DFT results

r²SCAN predicts that monoclinic LaY₃S₆ (space group P2₁/m, #11) has a highest polar LO phonon frequency of 359 1/cm.
r²SCAN+rVV10 predicts that beta-GaS (space group P6₃/mmc, #194) has a root mean square atomic displacement (Ga, ∥ c, 298 K) of 0.113 Å, a 298 K rms displacement ⟨u_⊥c²⟩^(1/2) of gallium atoms of 0.092 Å, a root mean square atomic displacement (S, ∥ c, 298 K) of 0.115 Å and a 298 K rms displacement ⟨u_⊥c²⟩^(1/2) of sulfur atoms of 0.088 Å.
r²SCAN gives monoclinic MgZn₂(AsO₄)₂ (space group P2₁/c, #14) an electron polaron coupling constant α of 2.07, an electron polaron binding energy E_p of 120 meV, a polaronic electron mass of 0.58 m0 and an average longitudinal optical (LO) phonon energy of 56 meV.
r²SCAN gives post-perovskite CaPtO₃ an E_f of -1.79 eV/atom.
r²SCAN predicts that hexagonal MgZrSe₂ (space group P6₃/mmc, #194) (remark: without LO-TO splitting) has a highest phonon wavenumber at q = 0 (without LO–TO splitting) of 345 1/cm.
r²SCAN gives tetragonal In₂MoO₆ (space group P4₂/mnm, #136) (300 K) a phonon thermal conductivity in the a direction inside one 100 nm grain of 6.0 W m-1 K-1, a phonon thermal conductivity in the b direction inside one 100 nm grain of 6.0 W m-1 K-1 and a c-axis lattice thermal conductivity of a single 100 nm grain of 5.1 W m-1 K-1.
r²SCAN gives rhombohedral Y₂AgBiO₆ (space group R3, #146) a stiffness matrix element C15 of 2.6 GPa.
r²SCAN gives orthorhombic AgAlS₂ (space group Pna2₁, #33) a maximum squared thickness-shear coupling factor of 3.3 %, a largest thin-film piezoelectric coefficient e_31,f of 0.35 C/m2 and a highest piezoelectric harvester figure of merit of 1.8 GPa.
r²SCAN predicts that hexagonal Eu₃WO₆(BO₃) (space group P6₃, #173) has a spontaneous polarization of 34.5 μC/cm², a barrier height for polarisation switching, upper bound of 24.4 meV atom⁻¹, an upper bound on the polar well depth of 24.4 meV atom⁻¹, an upper bound on the ideal switching field of 14.2 MV/cm and an energy of the nonpolar reference structure relative to the polar phase of 24.4 meV atom⁻¹.
r²SCAN+rVV10 gives hexagonal ordered W₀.₇₅Mo₀.₂₅Se₂ (space group P6̄m2, #187) (300 K) a median group velocity of heat-carrying phonons along the direction of highest thermal conductivity of 2.2 km s⁻¹ and a median lifetime of the phonons responsible for heat conduction along the easiest heat-flow direction of 48 ps.
r²SCAN+U gives triclinic Zr₂MoO₆ (space group P1̄, #2) (600 K) a median phonon mean free path for heat conduction of 20 nm, a median v_g (heat carriers) of 4.1 km s⁻¹ and a median heat-carrier lifetime of 4.4 ps.
r²SCAN gives monoclinic RbLaW₂O₈ (space group C2/m, #12) a Rb RMS displacement per axis at 0 K of 0.048 Å, a La RMS displacement per axis at 0 K of 0.034 Å, a W RMS displacement per axis at 0 K of 0.029 Å and an O RMS displacement per axis at 0 K of 0.058 Å.